* Zr2SiAs3 in P-4m2: HSE06, intrinsic part, bands filled at 300 K HSE06 SHC -176 ħ/e S/cm, σ<sub>SH</sub> (HSE06, spin ∥ spin current) 3 ħ/e S/cm